DFT results

With DFT-r2SCAN, we obtain for Rh3SnBi2 (Cmcm) an interband ε2 at 0.5 eV of 50, an interband ε2 at 0.75 eV of 33, an interband ε2 at 1 eV of 32, an interband ε2 at 1.25 eV of 27, an interband ε2 at 1.5 eV of 18 and an interband ε2 at 2 eV of 12.